reaction Ru(CH2CHCH2)2(cod)* → Ru(cyclo[CCH2CH2CHCHCH2CH2CH])(CH2CHCH2)2* + H* on Ru(0001) precovered with 7.5 NH per nm², 1.59 nm² cell, cod: 1,5-cyclooctadiene
functional: harmonic transition-state theory on RPBE//rev-vdW-DF2
remark: the layer has a lower arrangement that the search missed; may be too fast, as any rise to the separated fragments isn't counted
log10 of the reactive uptake coefficient at 300 °C, excluding site blocking by the layer: -27.3

Cu3Al (No. 59), V_Cu-C_i associate, V_Cu on Wyckoff 4e, a < b
functional: RPBE
remark: not checked against measurements; a lower pair with a displaced host atom isn't counted
defect formation energy relative to the lowest-energy C site at the Cu-rich limit where a native defect becomes spontaneous: 0.84 eV
defect formation energy relative to the lowest-energy C site at the Al-rich limit where a native defect becomes spontaneous: 0.68 eV
E_f − E_f,min for C sites at mid-range chemical potentials: 0.76 eV

amorphous In-Ga-Zn oxide (In:Ga:Zn = 10:1:1), In atom (bonded to 6 O at 2.10 to 2.32 Å), defect-free, quenched sample 6
functional: LAK on r²SCAN geometries
remark: such values missed their lab check, which had only other elements; a learned potential made the glass
C_Q(¹¹⁵In): 209 MHz

first transition state in the aqueous cleavage of the Si-O bond of Si(OH)3-OSO2OH (a cluster model of SiO2 in sulfuric acid) by H2PO4⁻, 3 further explicit waters, etchant at 1 mol/L, associative path; at this point: Si-O forms
functional: B3LYP-D4/C-PCM
d(Si–O) for the bond to the leaving group: 1.700 angstrom
abs(ν_imag): 100 1/cm
Si-O distance (forming bond): 2.436 angstrom
angle between the forming bond and the leaving-group bond: 175 deg

wurtzite GaN, In_Ga-Ge_Ga associate, charge +1, atom: In with 4 N at 2.09 to 2.14 Å, part of the defect
functional: r²SCAN ΔSCF
remark: such values missed their lab check, which had only other elements
In 3d core-level shift with respect to In_Ga in the 0 charge state: 0.48 eV
initial-state component of the In 3d XPS chemical shift, referenced to indium substituting for gallium in the 0 charge state: 0.47 eV
final-state contribution to the In 3d core-level shift relative to In on the Ga site in charge state 0: 0.01 eV

wet step in which aqueous OH⁻ breaks the Sn-O bond of Sn(CH3)2(OH)-OSn(OH)2CH3 (tin-oxo resist cluster model), 3 extra explicit H2O, [etchant] = 1 M, hydrolysis pathway
functional: PBE0-D3(BJ)/SMD//B3LYP-D4
remark: this method missed its lab check; no saddle was found, so a constrained structure stands in for it; includes the metal's uptake of water; the metal may hold too few waters; forms with a further bridge, which can be much lower, were left out
transition-state Gibbs energy with respect to the separated reactants (Sn–O scission, 25 °C): -6.5 kJ/mol

gaseous InMe(OAc), name: (acetato)(methyl)indium
functional: G0W0@ωB97X-D3(BJ)//ωB97X-D3(BJ)
remark: not checked against measurements
EB of occupied level 1 (numbered from the HOMO, degenerate levels grouped): 7.7 eV
EB of occupied level 2 (numbered from the HOMO, degenerate levels grouped): 10.0 eV
EB of occupied level 3 (numbered from the HOMO, degenerate levels grouped): 10.6 eV
EB of occupied level 4 (numbered from the HOMO, degenerate levels grouped): 10.7 eV
EB of occupied level 5 (numbered from the HOMO, degenerate levels grouped): 11.0 eV
EB of occupied level 6 (numbered from the HOMO, degenerate levels grouped): 12.6 eV

cubic diamond (C), vacancy-assisted diffusion of substitutional antimony on carbon sites, path: the lowest for long-range travel, charge -1
functional: r2SCAN
remark: depends on the cell's size; this method missed its lab check
pressure derivative of the migration barrier, dE_m/dP: 6.0 Å^3
minimum ∂Em/∂ε_biax over orientations, (001) plane, tensile strain positive: -501 meV/%
rate of change of the diffusion barrier with equibiaxial tensile strain in the (001) plane, highest value over orientations: 96 meV/%
lowest (signed) strain coefficient of the migration energy among orientations, under uniaxial tension along [110]: -247 meV/%
maximum strain derivative of the migration barrier over orientations, uniaxial stress along [110] (tensile strain positive): 336 meV/%

SiO2(101) (α-cristobalite, 4.9 single silanols/nm²), band of the antisymmetric C-H stretch of CH3 bonded to Hf (2 modes per cell) at the reacting site after the step O-H* + HfCp2Me2 → O-Hf(C5H5)2Me* + CH4, computational cell 1.6 nm² in area
functional: rev-vdW-DF2
remark: the product may have lower forms
⟨d⟩ of the stretching bonds: 1.105 angstrom

amorphous In-Ga-Zn oxide (In:Ga:Zn = 2:1:3), O atom (neighbours Zn at 1.94 Å (which has 4 O), Ga at 2.01 Å (5 O), Zn at 2.12 Å (4 O), In at 2.33 Å (6 O); 3.14 Å from the defect) at an O vacancy (charge +2; the missing O was bonded to 2 Ga and 2 Zn; nearest metals Ga at 1.9 Å, Zn at 2.4 Å, Ga at 2.4 Å, Zn at 2.5 Å and Zn at 3.6 Å)
functional: LAK on r²SCAN geometries
remark: such values missed their lab check; a learned potential made the glass; includes a lasting rearrangement of the glass
nuclear quadrupole coupling constant C_Q of ¹⁷O: -3.20 MHz
asymmetry parameter η of the electric field gradient tensor: 0.51

4H-SiC (No. 186), pair made of vanadium replacing silicon and scandium replacing silicon, 4H polytype, charge -1, spin 1/2, on the quasi-cubic site of Si and the quasi-cubic site of Si, about C1 symmetry, nucleus: Si with 4 C at 1.83 to 1.91 Å, 3.09 Å from the atom with the most spin
functional: HSE06
atomic spin population (Voronoi partitioning): 0.006 electrons
local s-channel spin population (PAW-sphere projection): 0.004 electrons
p contribution to the site's PAW-sphere spin magnetisation: 0.005 electrons
d-projected spin magnetization within the atom's PAW sphere: -0.001 electrons

the reaction Ir(CH2CHCH2)3* → Ir(CH2CHCH2)2(CH2CHCH)* + H* on Ir(211) precovered with 2.2 CH2CHCH2 per nm², 1.82 nm² cell
functional: r²SCAN+rVV10//rev-vdW-DF2
remark: the same calculation in rev-vdW-DF2 missed its lab check on clean surfaces' barriers
barrier height from the adsorbed reactant to the transition state: 0.22 eV
ETS − E(gas-phase reactant): -3.11 eV
TS energy shift, covered minus clean surface, gas-referenced: 3.04 eV

the aqueous reaction HF + Si(OH)3(SiF3) → SiHF3 + SiF(OH)3, undissociated molecules at 1 mol/L in pure water, no explicit solvent
functional: r²SCAN-D4/SMD//B3LYP-D4
remark: checked against only a few measurements; the continuum hydrates HF too weakly
reaction free energy at 25 °C: -170.5 kJ/mol

OH adsorbed on Mo(110) precovered with 10.7 CO per nm², 1.12 nm² cell
functional: rev-vdW-DF2
net Bader charge of the adsorbate: -0.56 e
ΔΦ (after minus before adsorption): -0.13 eV
highest-frequency harmonic mode of the adsorbate: 3509 1/cm

Si0.5Ge0.5(100)-(2×1), with one H on each dimer atom, Al atom (in C4H10AlO; bonded to O and C, and to Si of the surface) of the adsorbed product of the step Si-H* + AlMe2(OiPr) → Si-AlMe(OiPr)* + CH4, coverage 0.82 per nm²
functional: r²SCAN ΔSCF on r²SCAN+rVV10 geometries
remark: its lab check passed, but had no case like this; one random arrangement of the alloy; its calibration, in a metal, may not carry over; the product may have lower forms
Al 2p3/2 core-level binding energy (CLBE, from the surface's pre-adsorption vacuum level, aligned to one measured peak): 78.09 eV

bilayer of GaSe-type Ga2SSe (Se-Ga-Ga-S from the bottom) on ZrS2 in AbC BccB stacking, anion positions in capital letters, lowest plane first, strained to remove the lattice mismatch
functional: optB86b-vdW
remark: not checked against measurements; sensitive to the choice of valence shells
energy relative to AbC AbbA stacking: 16.10 meV per unit cell
distance from the top atomic plane of the lower layer to the bottom atomic plane of the upper layer: 3.149 angstrom